Calculated properties

HSE06-D3(BJ)//r2SCAN+rVV10 run on amorphous SiO2 with 4.1 Si-CH3 per nm², etch step (*O)3Si(CH3) + HF(g) → (*O)3SiF + CH4(g) (HF replacing CH3), at the Si that starts bonded to O at 1.61, O at 1.64, O at 1.66 and C at 1.84 Å, whose 1.84 Å bond breaks, 1.45 nm² cell (remark: not checked against measurements; one patch of a glass that a learned potential made; one site of one small amorphous model) finished: reactant adsorption energy (negative if bound) = -0.41 eV